First-principles data

formula, case, theory, remark, "ΔE_sub (Nb from Nb(s), Si to Si(s)) [eV]", E_segr from a like site at 4.6 Å depth to this site (negative if exothermic) [eV]
niobium replacing one silicon atom 2.8 Å beneath the C54-phase TiSi₂(131) surface terminated by silicon and titanium, axis convention a < b < c, r²SCAN+rVV10 on rescaled rev-vdW-DF2 geometries, the same calculation in rev-vdW-DF2 missed its lab check on pure metals, 1.10, -0.37